Simulation summary

Bi2NiRhO8 in P2/m; r²SCAN+U; mean Bader basin volume (Bi): 13.0 Å³; mean Bader basin volume (Ni): 9.0 Å³; mean Bader basin volume (Rh): 11.0 Å³; mean Bader basin volume (O): 12.3 Å³
BiMg2O2(PO4) in Cmcm; r2SCAN; field gradient Vzz (Bi): -42.4 ×10²¹ V/m²; field gradient's asymmetry (Bi): 0.15; quadrupole coupling size (Bi): 433 MHz; highest NQR line (Bi): 72.0 MHz; field gradient Vzz (Mg): 1.33 ×10²¹ V/m²; field gradient's asymmetry (Mg): 0.43
Sc6PtGe2Se3 in C2/m; r2SCAN; formation energy: -1.41 eV/atom
C7H18N2O6 in P21; r²SCAN+rVV10; electron mass (at 4° from c): 27 m_e; electron mass (along b): 45 m_e